DFT results

- Mg$_{2}$VI$_{6}$ [P-1, No. 2], sulfur incorporated on the iodine sublattice (next to 3 Mg), 1 in 24: DFT (LDA) (remark: doubtful: it includes the strain energy of another functional's geometry) ΔE$_{sub}$ 0.6 eV
- NbMoS$_{3}$Se [P1, No. 1], iodine incorporated on the selenium sublattice, 1 in 6: r²SCAN+D3(BJ) ΔE$_{sub}$ 0.0 eV
- Ca$_{4}$In$_{2}$O [I4$_{1}$/amd, No. 141], lead incorporated on the calcium sublattice (13-fold site), 1 in 16: hybrid DFT (HSE06) ΔE$_{sub}$ 1.0 eV
- Pd$_{7}$Sn [Fm-3m, No. 225], arsenic incorporated on the tin sublattice, 1 in 4: hybrid DFT (HSE06) (remark: doubtful: it includes the strain energy of another functional's geometry) ΔE$_{sub}$ 1.2 eV
- Hg$_{2}$Zn$_{2}$S$_{3}$Se [Cm, No. 8], bromine incorporated on the selenium sublattice, 1 in 4: PET-OMat-S (machine-learned potential) ΔE$_{sub}$ -0.1 eV
- Ge5Si3C6 [Cm], Al substituting for Ge (site 5 of 5), 1 in 20: r²SCAN+SOC (remark: doubtful: it includes the strain energy of another functional's geometry) ΔE$_{sub}$ -0.6 eV
- Cs$_{2}$Ge$_{3}$Te$_{5}$ [C2/m, No. 12], barium incorporated on the cesium sublattice, 1 in 6: DFT (r2SCAN) ΔE$_{sub}$ -1.4 eV
- NbTe$_{3}$, zirconium incorporated on the niobium sublattice in a sheet, 1 in 8: MS-B86bl (remark: doubtful: it includes the strain energy of another functional's geometry) ΔE$_{sub}$ -1.0 eV
- BN [F-43m, No. 216], iron incorporated on the boron sublattice, 1 in 27: hybrid DFT (HSE06) ΔE$_{sub}$ 7.0 eV
- Zr$_{6}$AuBi$_{2}$ [P31m, No. 157], scandium incorporated on the zirconium sublattice (11-fold site), 1 in 18: DFT (PBEsol) ΔE$_{sub}$ -0.2 eV
- TaNiSi [R-3m, No. 166], aluminum incorporated on the silicon sublattice, 1 in 8: DFT (PBEsol) ΔE$_{sub}$ 0.3 eV
- Sr$_{4}$CaB$_{3}$N$_{6}$ [Im-3m, No. 229], oxygen incorporated on the nitrogen sublattice, 1 in 12: MS-B86bl (remark: doubtful: it includes the strain energy of another functional's geometry) ΔE$_{sub}$ -2.4 eV
- BaInAuGe$_{2}$ [I4mm, No. 107], bismuth incorporated on the germanium sublattice, 1 in 10: hybrid DFT (HSE06) (remark: doubtful: it includes the strain energy of another functional's geometry) ΔE$_{sub}$ -0.1 eV
- PtNi3 [Cmmm], Al substituting for Pt, 1 in 8: DFT (PBEsol) ΔE$_{sub}$ -1.5 eV
- KNaS [Pnma, No. 62], iodine incorporated on the sulfur sublattice, 1 in 8: MACE-MPA-0 (machine-learned potential) ΔE$_{sub}$ 0.6 eV
- YZrHCl [R3m, No. 160], scandium incorporated on the yttrium sublattice, 1 in 7: DFT (PBEsol) ΔE$_{sub}$ -0.1 eV